First-principles data

r²SCAN predicts that the F_Cu–P_Cu defect pair in cubic Cu in Fm-3m, No. 225 (108-site supercell, 3.05 Å apart, on lattice sites 2.53 Å apart, sharing no host neighbours) (remark: this method missed its lab check on indium's pairs in Cu and Ag) has a binding energy E_b (positive values indicate an attractive interaction) of 0.313 eV. GGA-PBEsol gives the band of the S-H stretch of SH bonded to Zn (the lower in wavenumber of 2 such; one mode per cell) on (110) face of zinc-blende ZnS covered with one H2S per outermost zinc atom, with one in three molecules dissociated into SH and H (computational cell 1.2 nm² in area) a harmonic vibrational wavenumber ν̃ of 2429 cm-1. r2SCAN ΔSCF predicts that an O atom (neighbours Zn at 1.92 Å (which has 4 O), Zn at 2.00 Å (4 O), In at 2.21 Å (5 O), In at 2.23 Å (6 O)) in amorphous InGaZnO4 with a low mass density of 5.24 g cm⁻³ (melt-quench model no. 5, without defects) (remark: not checked against measurements; a learned potential made the glass) has an O 1s BE shift vs. mean O BE of the defect-free film of -0.43 eV. transition-state theory on r2SCAN+rVV10 predicts that the reaction O-H* + Ru(C6H6)(chd) → O-Ru(chd)(C6H6·H)* (Ru(C6H6)(chd) = (benzene)(1,3-cyclohexadiene)ruthenium) on amorphous Ta2O5 surface bearing 4.7 OH groups per nm² (at a gas pressure of 10 Pa, in a 1.27 nm² simulation cell) (remark: this method missed its lab check on sticking probabilities; a lower path may exist; one patch of a glass that a learned potential made; the slab has a lower form; with estimated vibrations) has a log10(ν / s⁻¹) of the reaction out of the adsorbed state at 250 °C of 13.0 and a log10 of the surface reaction rate constant relative to the adsorbed state, k in s⁻¹, T = 250 °C of -1.3. scalar-relativistic LDA predicts that a two-atom system of uncharged Cu and Y in free space (lowest-energy state found, zero impact parameter, as a function of c.m. collision energy) (remark: not checked against measurements) has a classical turning point at 1000 eV of 0.601 Å and a classical turning point at 3000 eV of 0.4195 Å. HSE06 ΔSCF on r2SCAN+rVV10 geometries predicts that an O atom (in C5MoO5; bonded to C, and to Hf of the surface; one of 2 alike) of the adsorbed product of the step Mo(CO)6 → Mo(CO)5* + CO on hydroxylated monoclinic HfO2(-111), with 2.3 terminal OH and 2.3 bridging OH per nm² (coverage 0.76 per nm²) (remark: not checked against measurements; the product may have lower forms) has a core-level O 1s binding-energy shift (relative to O bonded to C in gaseous hexacarbonylmolybdenum) of -1.35 eV. DD-PBE0 on HSE06 geometries predicts that a complex of O at an interstitial site and substitutional O on the C site (O_i–O_C) in 4H-SiC (4H polytype, charge +1, spin 1/2, on the hexagonal site of C, about Cs symmetry, nucleus: Si with 4 C at 1.86 to 1.89 Å, 2.97 Å from the atom with the most spin, mean of 2 alike) (remark: this charge is never the stable one; the isotropic part lacks core polarization) has an isotropic HFCC of ²⁹Si of -26.9 MHz and an anisotropic ²⁹Si hyperfine constant b (A∥ = a + 2b) of -1.36 MHz. r2SCAN+rVV10//rev-vdW-DF2 gives the reaction Hf(N(CH3)2)(NH3)* → Hf(N(CH3)2)(NH2)* + H* on Hf/N-terminated HfN(100) (remark: the same calculation in rev-vdW-DF2 missed its lab check; the program warned about an electronic state; the barrier may be too low, as DFT didn't follow the whole path) an activation energy (E_a) relative to the adsorbed reactant state of 0.19 eV. transition-state theory on r2SCAN+rVV10 gives dichlorobis(cyclopentadienyl)hafnium adsorbed on a full inhibitor layer of acetylacetone (enol) (bound by Hacac + NH2* → C5H7O2* + NH3; 3.4 per nm²), less one molecule per cell, on amorphous Si3N4 with 4.3 NH2 and 4.3 NH per nm² (1.16 nm² cell) (remark: not checked against measurements; one patch of a glass that a learned potential made; the slab has a lower form; with estimated vibrations) a k_B T² d ln k_des/dT for molecular desorption at 250 °C of 0.85 eV, a log10 of the prefactor of molecular desorption in s⁻¹ at 250 °C of 17.6, a base-10 logarithm of the rate constant for desorption of the intact molecule in s⁻¹ at 150 °C of 7.5, a base-10 logarithm of the rate constant for desorption of the intact molecule in s⁻¹ at 250 °C of 9.5 and a base-10 logarithm of the rate constant for desorption of the intact molecule in s⁻¹ at 350 °C of 10.8. RPBE//rev-vdW-DF2 predicts that the reaction Ti(N(CH3)2)2(NH)Cl2* → Ti(N(CH3)2)2Cl2* + NH* on N/Ti-terminated TiN(100) has an activation energy (E_a) relative to the adsorbed reactant state of 2.14 eV. ωB97M-V//r2SCAN+rVV10 predicts that the reaction SnCl* + 3 F* → Sn vacancy + SnF3Cl(g) at a top Sn atom (originally bonded to 6 F) on SnF4 (001) surface (periodic surface cell, 1.65 nm² in area) (remark: not checked against measurements) has an energy required for desorption of the etch product of 4.22 eV. rev-vdW-DF2 predicts that the sublimation of solid Mo2Cl10 to gaseous Mo2Cl10 (molecular crystal, SG C2/m, 3 f.u./primitive cell) (remark: this method missed its lab check on differences between like compounds; probably too high, as the crystal has no thermal expansion or disorder; the crystal's vibrations may need more k-points; the crystal's electronic state is unsure) has a subl. entropy (298 K, 1 bar) of 210 J/(mol K).